Simulation summary

Compound, Space group, System, Method, Remark, Average electron effective mass [m_0]
Br5ClCs2Sn, I4mm, -, GGA-PBEsol, -, 0.37
MgCd2HgS4, I-42m, -0.8% uniaxial strain along [100], revTPSS, -, 0.16
COSe, R3m, "+4.5% equibiaxial strain in (10-10), other strain components zero", r²SCAN+D3(BJ), doubtful, 1.68
As2CuK4Rb, R-3m, -, LAK, -, 0.24
InKSe2, I-42d, -, r²SCAN, -, 0.29
α-tetrathiafulvalene (C6H4S4), P21/c, ε_biax = +1.5% in the (001) plane, r²SCAN+D4, doubtful, 1.44
Pb4CdSe3Te2, R-3m, -, optB88-vdW, -, 0.18
wurtzite beryllium oxide, -, -2.4% [1-100] uniaxial strain, GGA-PBEsol, -, 0.60
C10H12As2O8S2, P-1, -, HISS, -, 1.28
S7SnY4, P-3m1, -, GLLB-SC, -, 0.49
Cs2AgBiCl6 double perovskite, Fm-3m, -2.25% biaxial strain in the (001) plane, GGA-PBEsol, -, 0.37
C2N4O4Se3, C2/c, in the unit cell of C2N4O4S3, r²SCAN, -, 2.28